First-principles data

When the reaction Ru(EtCp)(NC4H4) → C11H12NRu* + H* (by C-H scission, on the surface's metal atoms; Ru(EtCp)(NC4H4) = (ethylcyclopentadienyl)(pyrrolyl)ruthenium) at a full inhibitor layer of acetic acid (bound by AcOH → C2H3O2* + ½ H2; 5.6 per nm²), less one molecule per cell, on clean (100) surface of TiN (1.78 nm² supercell, gas pressure 10 Pa) is calculated with transition-state theory on optB88-vdW//r²SCAN+rVV10 (remark: not checked against measurements; from a constrained structure, not a true saddle; with estimated vibrations), the log10 of the reaction probability per collision (250 °C) is -7.0. When the reaction Cu(hfac)2 → C10HCuF12O4* + H* (by C-H scission; Cu(hfac)2 = bis(hexafluoroacetylacetonato)copper) at a full inhibitor layer of (dimethylamino)trimethylsilane (bound by SiMe3(NMe2) → SiC5H14N* + ½ H2; 1.9 per nm²) on bare Ru(0001) surface (1.57 nm² supercell, gas pressure 10 Pa) is calculated with transition-state theory on r²SCAN+rVV10 (remark: not checked against measurements; an unconfirmed saddle; the inhibitors move aside, over an unknown barrier; with estimated vibrations), the log10 of the reverse rate constant in s⁻¹ (250 °C) is 6.3 and the log10 of the reaction probability per collision (250 °C) is -2.4. We ran transition-state theory on ωB97M-V//r²SCAN+rVV10 on tetrakis(dimethylamido)hafnium adsorbed on a full inhibitor layer of aniline (bound by aniline → C6H6N* + H*; 1.7 per nm²), less one molecule per cell, on bare amorphous HfO2 (1.19 nm² cell) (remark: not checked against measurements; one patch of a glass that a learned potential made; the reference layer relaxed to a lower form; with estimated vibrations) and found that its Arrhenius activation energy of molecular desorption (250 °C) is 3.37 eV, its log10 of the rate constant of molecular desorption in s⁻¹ (150 °C) is -17.2, its log10 of the rate constant of molecular desorption in s⁻¹ (250 °C) is -9.5 and its log10 of the rate constant of molecular desorption in s⁻¹ (350 °C) is -4.3. When the reaction [C4H9S]* + TiI4 → I* + [C4H9S]TiI3 at a full inhibitor layer of butanethiol (bound by BuSH → C4H9S* + ½ H2; 6.1 per nm²) on bare Cu(111) surface (1.48 nm² periodic slab model) is calculated with optB88-vdW//r²SCAN+rVV10 (remark: not checked against measurements), the reaction energy (from the separated reactants to the adsorbed products) is -0.48 eV. When the reaction Hf(NMe2)4 → Hf(NMe2)3* + NMe2* (Hf(NMe2)4 = tetrakis(dimethylamido)hafnium) at a full inhibitor layer of 1-hexene (bound by BuCHCH2 → C6H11* + ½ H2; 3.4 per nm²) on bare W(110) surface (1.48 nm² supercell, gas pressure 10 Pa) is calculated with transition-state theory on optB88-vdW//r²SCAN+rVV10 (remark: not checked against measurements; from a constrained structure, not a true saddle; with estimated vibrations), the log10 of the rate constant of the reaction from the adsorbed state in s⁻¹ (250 °C) is -28.5. When bis(ethylcyclopentadienyl)ruthenium adsorbed on a full inhibitor layer of (3-aminopropyl)triethoxysilane (bound by APTES + H* → SiC7H18NO2* + C2H6O; 0.7 per nm²) on amorphous SiO2 with a methylated surface, used as a model of SiOCH, having 2.8 Si-CH3 and 1.4 OH per square nanometer (1.45 nm² supercell, gas pressure 10 Pa) is calculated with transition-state theory on rev-vdW-DF2//r²SCAN+rVV10 (remark: not checked against measurements; one patch of a glass that a learned potential made; the slab may have a lower form; with estimated vibrations), the log10 of the equilibrium fractional coverage by the intact molecule, ignoring reactions (250 °C) is -7.9. We ran transition-state theory on rev-vdW-DF2//r²SCAN+rVV10 on the reaction O-H* + HfCl4 → O-HfCl3* + HCl at a full inhibitor layer of aniline (bound by aniline + OH* → C6H6N* + H2O; 3.3 per nm²) on hydroxylated hexagonal La2O3(0001), with 10.0 OH per nm² (1.20 nm² cell, gas at 10 Pa) (remark: not checked against measurements; from a constrained structure, not a true saddle; the slab has a lower form; the surface has many forms, and lower ones may exist; with estimated vibrations) and found that its log10 of the rate constant of the reaction from the adsorbed state in s⁻¹ (250 °C) is 2.8. When tetrakis(dimethylamido)zirconium adsorbed on a full inhibitor layer of acetylacetone (enol) (bound by Hacac + OH* → C5H7O2* + H2O; 3.0 per nm²) on hydroxylated monoclinic ZrO2(-111), with 4.5 bridging OH per nm² (1.33 nm² cell) is calculated with transition-state theory on optB88-vdW//r²SCAN+rVV10 (remark: not checked against measurements; with estimated vibrations), the log10 of the rate constant of molecular desorption in s⁻¹ (150 °C) is 10.2, the log10 of the rate constant of molecular desorption in s⁻¹ (250 °C) is 11.9 and the log10 of the rate constant of molecular desorption in s⁻¹ (350 °C) is 13.0. When MoO2Cl2 adsorbed on a full inhibitor layer of tris(dimethylamino)(methyl)silane (bound by SiMe(NMe2)3 → SiC5H15N2* + C2H6N*; 1.3 per nm²), less one molecule per cell, on bare Mo(110) surface (1.54 nm² periodic slab model) is calculated with transition-state theory on optB88-vdW//r²SCAN+rVV10 (remark: not checked against measurements; with estimated vibrations), the Arrhenius activation energy of molecular desorption (400 °C) is 4.84 eV, the log10 of the rate constant of molecular desorption in s⁻¹ (250 °C) is -28.5, the log10 of the rate constant of molecular desorption in s⁻¹ (400 °C) is -18.0 and the log10 of the rate constant of molecular desorption in s⁻¹ (550 °C) is -11.5. We ran optB88-vdW//r²SCAN+rVV10 on the reaction O-H* + SiHCl3 → O-SiCl3* + H2 on a-Al2O3 with an OH site density of 7.2 sites/nm² (1.11 nm² periodic slab model) (remark: r2SCAN+rVV10 missed its lab check on barriers; a higher saddle may lie on the way; includes a surface proton's move; one patch of a glass that a learned potential made; other bonds change too; the slab has a lower form) and found that its activation barrier (from the adsorbed state) is 0.69 eV. We ran rev-vdW-DF2//r²SCAN+rVV10 on the reaction MoO2Br* + H2 → (MoO2Br·H2)* (with its H-H bond parted) on amorphous WO3 with 4.1 OH/nm² (native-oxide model for W) after O-H* + MoO2Br2 → O-MoO2Br* + HBr (1.46 nm² periodic slab model) (remark: not checked against measurements; a spin crossing wasn't calculated; one patch of a glass that a learned potential made; the path was followed in a higher electronic state) and found that its activation barrier (from the adsorbed state) is 1.75 eV and its transition-state energy (relative to the separated reactants) is 1.64 eV.